MACE-MPA-0 (machine-learned potential) gives monoclinic Pd4CuSe (space group C2/m) an energy of formation of -0.10 eV per atom.